Computed values

Calculations on CaCu9In2 in R-3m with r2SCAN yield a resistivity–mean free path product along the worst axis of 18.4 ×10⁻¹⁶ Ω m².